First-principles data

1. B1 MgO with 4 substitutional Be on the Mg sublattice per 16-formula-unit supercell, (111) epilayer with +1% biaxial strain, single SQS realization, P1 symmetry, pseudocubic lattice constants a ≤ b ≤ c: DFT-PBEsol (remark: not checked against measurements; for one orientation of the dopants; includes local shifts around the defects) mean Mg polar displacement along the a axis 0.048 angstrom, mean Mg polar displacement along the b axis 0.055 angstrom, mean Mg polar displacement along the c axis 0.076 angstrom, P$_{ionic}$ from formal oxidation states 52.0 μC/cm2
2. B1 MgO with 2 substitutional Be on the Mg sublattice per 16-formula-unit supercell, one quasi-random cell, (111) film at 0% biaxial strain, space group Cm, pseudocubic axes a ≤ b ≤ c: r2SCAN+rVV10 (remark: not checked against measurements; includes local shifts around the defects) mean Mg polar displacement along the a axis 0.026 angstrom, mean Mg polar displacement along the b axis 0.026 angstrom, mean Mg polar displacement along the c axis 0.011 angstrom, P$_{ionic}$ from formal oxidation states 19.7 μC/cm2